First-principles data

N_O in amorphous In-Ga oxide (In:Ga = 1:1) (oxygen position formerly bound to gallium (1.83 Å) and indium (2.09, 2.10 Å), electron chemical potential at the CBM, atomic references ½N2 and ½O2) was studied in r2SCAN (remark: a learned potential made the glass; not checked against measurements, and a related check on crystals missed; a single hole may be bound too weakly; one site in one model), where its E_f (q = 0) equals 4.61 eV.
Within HSE06, N_O in amorphous In-Ga oxide (In:Ga = 1:2) (mean of 5 sites, defect anion surrounded by 1 In and 2 Ga, Fermi energy at the conduction band edge, with respect to 1/2 N2 and 1/2 O2) (remark: a learned potential made the glass; not checked against measurements, and a related check on crystals missed; a single hole may be bound too weakly) is found to have an E_f (q = 0) of 4.68 eV.
WF* on W(110) was studied in RPBE//rev-vdW-DF2 (remark: the same calculation in rev-vdW-DF2 missed its lab check), where its formation energy referenced to solid W and gas-phase HF and H2 equals -0.51 eV.
Ru(tmm)(CO) adsorbed on Ru(0001) (tmm: trimethylenemethane) was studied in RPBE//rev-vdW-DF2 (remark: the same calculation in rev-vdW-DF2 missed its lab check), where its formation energy taking Ru(s), CH4(g), H2O(g) and H2(g) as the reference states equals 6.37 eV.
Within r2SCAN+rVV10//rev-vdW-DF2, SiH3SiHSiH3 on Ni-terminated δ-Ni2Si(100), indexed with b < a < c (remark: the same calculation in rev-vdW-DF2 missed its lab check; a bond is so stretched that an adsorbate may be little more than its pieces; some starts fell apart, so it may be short-lived) is found to have an energy of formation from SiH4(g) and H2(g) of -4.40 eV.
Mo(NH3)F2 on β-Mo2N(001) with both Mo and N atoms in the terminating layer was studied in r2SCAN+rVV10//rev-vdW-DF2 (remark: the same calculation in rev-vdW-DF2 missed its lab check), where its formation energy taking Mo(s), HF(g), NH3(g) and H2(g) as the reference states equals -3.49 eV.
a single F-for-O substitution in an amorphous oxide with cation composition In:Ga:Zn = 1:3:2 (O site coordinated by one Ga (1.85 Å), two In (2.06, 2.12 Å) and one Zn (2.47 Å) in the pristine host, Fermi level at CBM, relative to ½F2 and ½O2) was studied in HSE06 (remark: a learned potential made the glass; not checked against measurements; one site in one model), where its E_f (q = +1) equals -0.19 eV.
Within optB88-vdW//rev-vdW-DF2, N adatom on Ir(111) precovered with 5.8 NH per nm² (lateral cell area: 1.03 nm²) (remark: the same calculation in rev-vdW-DF2 missed its lab check on clean surfaces) is found to have an energy of formation from NH3(g) and H2(g) of 1.19 eV and a shift in adsorption energy vs. the clean surface (positive if weaker) of 0.67 eV.